Computed values

r2SCAN+D3(BJ) run on Ag5Cu4 intermetallic in P31m, trigonal, (10-10) face, 4.1 Å film (remark: doubtful) finished: density of states within about 0.2 eV of the Fermi level = 0.364 states/eV per atom
DFT-r2SCAN run on CoSeS in P3m1 finished: density of states within about 0.2 eV of the Fermi level = 0.581 states/eV per atom, mean Fermi velocity = 4.178 10⁵ m/s